| Formula | Space group | System | Theory | Remark | Static dielectric constant | expt. |
|---|---|---|---|---|---|---|
| KInO2 | P6_3/mmc, #194 | - | N12 | - | 10.3 | - |
| zinc blende GaN | F-43m, #216 | (110) plane strained biaxially by +2.4% | PBEsol+D3(BJ) | - | 10.9 | unstrained GaN (zincblende, F-43m): static permittivity = 9.4 (300 K) |
| LaVO4 | I4_1/a, #88 | at 1.5 gigapascals | PBEsol | - | 18.2 | - |
| RbRhTe2 | R-3m | - | PBEsol | doubtful | 19.1 | - |
| CaBi2SnO6 | R3 | - | PBEsol | - | 36.2 | - |
| Rb2InScS4 | P2/m, #10 | with the lattice vectors of Rb2YScS4 | r2SCAN | - | 14.9 | - |
| MgZn4S4Se | R3m, #160 | (0001) plane strained biaxially by +2% | PBEsol | - | 9.2 | - |
| CdSc4P4S | R3m, #160 | - | PBEsol | - | 12.5 | - |
| YAlF6 | Fm-3m, #225 | (001) plane strained biaxially by +1.5% | r2SCAN | - | 5.3 | - |
| RbLiCdO2 | C2/m | - | PBEsol | - | 9.7 | - |
| Mg6SSe2Te3 | Pm, #6 | (100) plane strained biaxially by -1.2% | r2SCAN | - | 7.1 | - |
| RbZn2BO3Cl2 | R32, #155 | at 1.5 gigapascals | PBEsol | - | 5.0 | - |